| Crystal | Space group | Functional | net magnetic moment μ [μ_B/atom] |
|---|---|---|---|
| Co₄Fe₄Ga₄NbTa₃ | P4̄3m | MVS | 0.38 |